{"formula": "clean a-Al2O3 slab", "case": "surface Al atom (bonded to 5 O; 2.4 Å below the adsorbate-free surface's top heavy atom) beside intact adsorbed AlCl3, coverage 0.90 per nm²", "xc": "r2SCAN ΔSCF on r2SCAN+rVV10 geometries", "remark": "its lab check passed, but had no case like this; one small patch, and a learned potential made the glass; partly dissociated, with a bond stretched by over 18%; its calibration, in a metal, may not carry over; a bond of the surface opens", "core-level Al 2p3/2 binding energy (from the vacuum level of the adsorbate-free surface, calibrated to one measured line) [eV]": 80.48}